Calculated properties

Cs2RuF2IBr3 (Fmm2) | optB88-vdW (remark: doubtful: it includes the strain energy of another functional's geometry) | mixing energy relative to Cs₂RuF₂Br₄ and Cs₂RuF₂I₄ in the I4/mmm structure 4.132 meV/atom